Calculated properties

Compound; Space group; Functional; Average DOS within approximately ±0.2 eV of the Fermi level [states/eV per atom]; Spin polarisation near the Fermi level [%]; Maximum site-projected spin moment [μ_B]
MnCrTi2O6; R3; PBEsol; 0.334; -95.32; 4.152
SbTiO3; R3m; AM05; 0.705; 95.30; 0.835